Computed values

Formula  Symmetry  Case  Method  Optical transition energy (median) [eV]
hexagonal LiSrAs  P6$_3$/mmc  -  HSE06+BSE  3.427
orthorhombic Sr$_2$MgSe$_3$  Immm  cell parameters taken from Ca$_2$MgSe$_3$  LAK  6.995